DFT results

crystal & symmetry & case & lab value & functional & remark & ΔE_f [eV per atom] \\
\hline
CuSScSe & No. 25 & - & - & GGA-PBEsol & - & -1.05 \\
CdTe3Zn2 & No. 186 & - & - & GGA-PBEsol & - & -0.37 \\
Al2Cd3O6 & No. 160 & - & - & MACE-MPA-0 (machine-learned potential) & - & -1.87 \\
PdSe4Zr & No. 10 & - & - & vdW-DF & - & -0.76 \\
cubic strontium hafnium oxide & No. 221 & - & SrHfO3 (Pnma): formation enthalpy -426.26 kcal/mol (298 K) & MS2 & doubtful: it includes the strain energy of another functional's geometry & -3.54 \\
Cs2Zn3ZrF12 & R-3m & - & - & DFT-LDA & doubtful: it includes the strain energy of another functional's geometry & -2.98 \\
O3S3Y4 & No. 10 & - & - & r²SCAN & - & -2.89 \\
Ge2N8Si3Sn & No. 6 & - & - & GGA-PBEsol & doubtful & -0.57 \\
CaCrO4 & I41/amd & - & formation enthalpy -1379 kJ/mol (298.15 K) & LAK & doubtful: it includes the strain energy of another functional's geometry & -2.50 \\
ordered Ga0.5Al0.5N & No. 156 & ordering with P3m1 symmetry, 17% of pairs unlike & - & PET-MAD-S 1.6 (machine-learned potential) & - & -1.16 \\
Re4S4SeTe3 & No. 6 & - & - & PBE+D3(BJ) & - & -0.22 \\
KLiS2 & P3m1 & - & - & DFT-LDA & doubtful: it includes the strain energy of another functional's geometry & -1.01 \\
L12 LaTl3 & No. 221 & - & formation enthalpy -43.27 kcal/mol (AuCu3 type, 298 K, DTA) & WC & - & -0.40 \\
C5Ta2Ti2V & No. 166 & - & - & PET-OMAD-S (machine-learned potential) & - & -0.78 \\
HfO4W & No. 30 & - & - & GGA-PBEsol & - & -2.62 \\
InMn6Sn & No. 187 & - & - & DFT-LDA & not the ground state; doubtful: it includes the strain energy of another functional's geometry & 0.33 \\
Li2Nb2O7Zn & No. 139 & - & - & r²SCAN+rVV10 & - & -2.37 \\
S10Ta3V & No. 81 & - & - & GGA-PBEsol & - & -0.60 \\
HfO6SnSr2 & No. 225 & - & - & GGA-PBE & - & -2.75 \\
CHf2N3Zr2 & No. 44 & - & - & GGA-PBE & doubtful: it includes the strain energy of another functional's geometry & -1.64 \\
As2Ga5P4Sb & No. 8 & - & - & r²SCAN & doubtful: it includes the strain energy of another functional's geometry & -0.27 \\
GeRu & No. 194 & B4-type starting model & - & DFT-LDA & - & 0.28 \\
cubic barium metatitanate & No. 221 & - & BaTiO3 (tetragonal, P4mm): formation enthalpy -1641 kJ/mol, or -3.402 eV/atom & GGA-PBE & - & -3.06 \\
thallium(I) tetrachloroaluminate (TlAlCl4) & No. 140 & - & - & GGA-PBE & - & -1.30 \\